{"compound": "AsH₃ adsorbate on a substrate-free WSe₂ monolayer", "system": "coverage 0.66 per nm², intact", "method": "HSE06-D3//r2SCAN+rVV10", "remark": "not checked against measurements", "adsorption energy, defined as E(adsorbate/surface) − E(surface) − E(free adsorbate) [eV]": -0.35}